Simulation summary

Task: estimate the r2SCAN result for antiperovskite Pr3InN [Pm-3m, cubic].
Answer: ρ 6.98 g/cm3, energy relative to competing phases -104 meV atom⁻¹ and density of states at the Fermi energy 0.36 per eV per atom

Q: What does HSE06 give for the scandium indium telluride ScInTe3 [Cmc21, orthorhombic]?
A: The heat of formation is -0.93 eV atom⁻¹.

Q: What does r2SCAN+rVV10 give for a (010) slab of Tl2SiS3 [P-1, triclinic]?
A: The surface energy γ is 0.21 J/m2.

Q: What does HSE06+D3 give for AgCuCdSnSe4 [I-4, tetragonal]?
A: The total magnetic moment per atom is 0.00 μB/atom.

Q: What does r2SCAN give for the tantalum niobium carbide Ta5NbC6 [C2/m, monoclinic]?
A: The minimum plasma frequency over all directions is 7.01 eV, the maximum plasma frequency over all directions is 7.26 eV, the a-axis plasma frequency is 7.22 eV, the plasma frequency along the b axis is 7.08 eV, the plasma energy along the c direction is 7.12 eV and the vF (rms) is 8.69 10⁵ m/s.

Task: estimate the r2SCAN result for a (001) slab of SrZnB2O5 [C2, monoclinic].
Answer: surface energy γ 0.67 J/m2

Task: estimate the r2SCAN result for UWC2 [Pnma].
Answer: largest atom-resolved magnetic moment 1.01 μ_B, magnetization 0.00 T, magnitude of the spin polarisation P at the Fermi energy 0.00 % and energy of the lowest non-ferromagnetic order relative to the ferromagnetic state -6 meV per magnetic atom

Task: estimate the r2SCAN result for Zn6GeSi2Se12 [I-42m, tetragonal].
Answer: mean atomic volume 24.2 Å3/atom

Task: estimate the r2SCAN result for La3ZnO6 [Cmc21].
Answer: total magnetic moment per atom 0.10 μB/atom

Task: estimate the r2SCAN+rVV10 result for Ca4Au3Bi [Pmm2].
Answer: G-modulus 20 GPa and elastic modulus 53 GPa

Q: What does r2SCAN give for a (111) slab of strontium zinc arsenide SrZn2As2 [Pnma, orthorhombic]?
A: The surface energy γ is 0.70 J/m2.

Q: What does r2SCAN give for the (-111) surface of Gd12Al20O47S [P1]?
A: The surface energy γ is 1.42 J/m2.

Task: estimate the r2SCAN result for the (1-12) surface of Sc3Zr4N8 [P-1].
Answer: work function Φ 2.71 eV

Task: estimate the HSE06 result for the titanium tin oxide TiSn7O16 [Immm, orthorhombic].
Answer: computed energy gap 3.48 eV

Q: What does the study of adsorption in HSE06 (starting from r2SCAN's structures) give for a (0001) slab of lithium lanthanum iron oxide LiLa2FeO6 [R-3, rhombohedral]?
A: The E_ads(H) from HSE06 is -2.00 eV.

Task: estimate the HSE06 with spin-orbit coupling where it matters, at 300 K result for the magnesium zirconium oxide MgZr2O5 [Cmcm, orthorhombic].
Answer: HSE06 electron DOS mass 2.14 m0

Q: What does r2SCAN give for Y3Ni4Ga4 [Immm] (remark: the magnetic order is undecided)?
A: The largest atom-resolved magnetic moment is 0.24 μ_B, the magnetization is 0.03 T, the magnitude of the spin polarisation P at the Fermi energy is 5 % and the energy of the lowest non-ferromagnetic order relative to the ferromagnetic state is 0.0 meV per magnetic atom.

Q: What does r2SCAN give for AgGeSiP3 [Cm]?
A: The heat of formation is -0.08 eV atom⁻¹.

Q: What does r2SCAN give for the scandium copper silicide ScCu6Si2 [P4/mmm, tetragonal]?
A: The minimum site-exchange energy of two unlike atoms is 0.44 eV.

Q: What does r2SCAN+rVV10 give for HfZr2N [C2221] (remark: 55% if the elements aren't told apart)?
A: The fractional area of the dominant set of symmetry-equivalent faces on the Wulff polyhedron is 37 %.

Q: What does r2SCAN give for Cu4MnTe4 [I-42m]?
A: The largest atom-resolved magnetic moment is 4.03 μ_B, the magnetization is 0.20 T, the magnitude of the spin polarisation P at the Fermi energy is 30 % and the energy of the lowest non-ferromagnetic order relative to the ferromagnetic state is 32 meV per magnetic atom.

Task: estimate the r2SCAN+rVV10 result for the Y-Ni-In compound Y2Ni2In [Cmmm, orthorhombic].
Answer: computed energy gap 0.00 eV

Q: What does an optimally tuned hybrid with spin-orbit coupling give for the aluminum niobium bromide AlNbBr8 [Cmcm, orthorhombic]?
A: The computed energy gap is 3.87 eV.

Task: estimate the r2SCAN result for the (013) surface of Y2ZrCo2 [Immm].
Answer: work function Φ 3.40 eV